Calculated properties

harmonic phonons in HSE06 (as a correction to r2SCAN's) run on SrCd3O4 (R-3m) finished: per-axis RMS thermal displacement of Sr atoms at 298 K from HSE06 = 0.076 Å, average vibrational frequency of Sr (HSE06) = 159 cm^-1